Simulation summary

HSE06 run on BiScUO6 [P-31c] finished: calculated band gap = 3.06 eV
r2SCAN+rVV10 shifted to the HSE06 gap run on NaCHN₄·H₂O [No. 51] finished: static index of refraction (electronic only) = 1.62, electronic dielectric constant = 2.61, index of refraction at 589 nm = 1.64, optical birefringence (λ → ∞) = 0.266, refractive-index anisotropy at 589 nm = 0.281, Abbe number = 47
r²SCAN run on Sr₄InP [No. 123] finished: per-atom electron population of the occupied In(5s) states = 1.6, occupied In 5s band centre relative to EF = -5.08 eV, per-atom electron population of the occupied In(5p) states = 3.9, occupied In 5p band centre relative to EF = -0.70 eV, per-atom electron population of the occupied P(3p) states = 4.9, occupied P 3p band centre relative to EF = -2.44 eV
r2SCAN+rVV10 shifted to the HSE06 gap run on Ga₂BiP [No. 122] finished: calculated absorption edge offset above Eg = 0.21 eV, direct optical absorption onset E_onset at 10 μm⁻¹ = 1.86 eV, direct absorption coefficient at 589 nm = 31 per μm, limiting efficiency of a 0.5-micrometre-thick solar cell based on the direct absorption spectrum = 14.7 %
r²SCAN run on TaCu2Zn [P4mm] finished: spectral width of the hyperbolic regime = 0.00 eV, average imaginary part of the interband relative permittivity (800–2500 nm) = 35
HSE06 run on rubidium zinc chloride [No. 62] finished: calculated Eg (direct) = 5.98 eV, calculated energy gap including spin-orbit interaction = 5.98 eV
r²SCAN run on Au₅Zn₃In [No. 193] finished: real part of the relative permittivity at 633 nm = -19, dielectric loss factor ε″ at 633 nm wavelength = 16
r2SCAN+rVV10 shifted to the HSE06 gap run on RbSrHgBi [No. 216] finished: static index of refraction (electronic only) = 4.03, electronic dielectric constant = 16.2, index of refraction at 589 nm = 3.59, direct optical absorption onset E_onset at 1 μm⁻¹ = 1.28 eV, calculated absorption edge offset above Eg = 0.11 eV, direct optical absorption onset E_onset at 10 μm⁻¹ = 1.34 eV